the aqueous cleavage of the Si-O bond of SiF3-OGa(OH)2(H2O) (a cluster model of a silicate of Ga) by HF, 3 further explicit waters, etchant at 1 mol/L, associative path by r²SCAN-D4/SMD//B3LYP-D4 (remark: this method missed its lab check; the metal has fewer neighbors than in many solids, so may react far more easily than its film; the metal may hold too few waters; forms with a further bridge, which can be much lower, were left out) => Gibbs energy of activation at 25 °C taken as the largest increase from the reactants or any preceding minimum 34.7 kJ mol⁻¹, common logarithm of the transition-state theory (TST) rate per bond per second in 1 molar etchant at 25 °C 6.7
Ca adatom on a freestanding 2H-WSe2 monolayer by dielectric-dependent range-separated hybrid r²SCAN (remark: depends on the cell's size; such values missed their lab check) => acceptor ionization energy (0/-) 2.42 eV, trap depth Ec − Et (0/-) 0.16 eV, Fermi-level position of the 0/-1 charge-state transition, with the vacuum level as zero -3.35 eV
gas-phase dissociative electron attachment e⁻ + MgH(NEt2) → MgH + NEt2⁻ by ωB97M-V//ωB97X-D3(BJ) (remark: not checked against measurements) => 0 K thermochemical limit for the reaction 2.43 eV
the aqueous conversion of [In(C3H2O4)3]³⁻ (octahedral, singlet, ligand bound by 6 carboxyl O) to [In(C3H2O4)3(H2O)]³⁻ (octahedral, singlet, ligand bound by 5 carboxyl O), balanced by liquid water; ligand, in any protonation state: malonate by PBE0-D3(BJ)/SMD//B3LYP-D4 with no outer waters (remark: not checked against measurements) => standard Gibbs energy change at 25 °C 27.0 kJ mol⁻¹
diffusion of the interstitial C along the coincidence interface of RuAl(110) with O-terminated α-quartz SiO2(0001), domain-matched at 10:6 surface unit cells, 0° twist, SiO2 carrying strains of 1.1% and -1% by GGA-PBEsol (remark: the same calculation in r2SCAN missed its lab check; an idealized interface; some host atoms leave their sites in the lowest form; not relaxed in its magnetic state; the interface was relaxed in a higher electronic state) => migration barrier along [001] 2.00 eV, migration barrier along [1-10] 1.34 eV, lowest-direction migration energy relative to bulk -0.39 eV, migration barrier in the easiest direction minus the bulk's, plus the segregation energy -0.95 eV
a-In-Ga-O (cation ratio In:Ga = 2:1), O atom (neighbours Ga at 1.84 Å (which has 4 O), In at 2.08 Å (5 O), In at 2.19 Å (5 O); 2.13 Å from the defect) at an O vacancy (charge +2; the missing O was bonded to 2 In and 1 Ga; nearest metals Ga at 2.0 Å, In at 2.3 Å, In at 2.6 Å, Ga at 2.9 Å and Ga at 3.7 Å) by r²SCAN with a full core hole (remark: such values missed their lab check; a learned potential made the glass) => O K-edge XAS onset shift vs. the same atom in the defect-free structure -0.11 eV, O K-edge XANES centroid shift (same atom, with defect minus without) -0.36 eV
CH3CH2I adsorbed on Ru(0001) precovered with 3.1 Me-amd per nm², 1.59 nm² cell, Me-amd: N,N'-dimethylacetamidinate by r²SCAN+rVV10//rev-vdW-DF2 (remark: the same calculation in rev-vdW-DF2 missed its lab check on clean surfaces; the clean surface's cell may differ in width) => change in adsorption energy relative to the clean surface (positive = weaker binding) 0.78 eV
tetragonal dititanium nitride in No. 136, I_i, 1 bar I2 atmosphere, in the absence of compound formation by r²SCAN+rVV10 on rescaled r²SCAN geometries (remark: not checked against measurements; the lowest interstitial has a host atom off its site, which may take a high barrier to reach; in the undisturbed crystal it would dissolve less, bind to vacancies more strongly and perhaps move faster; the small cell strains the interstitial, raising its energy) => log10 of the iodine solubility (atoms per host atom) at 100 °C -94.2, log10 of the iodine solubility (atoms per host atom) at 400 °C -54.3, log10 of the iodine solubility (atoms per host atom) at 800 °C -35.8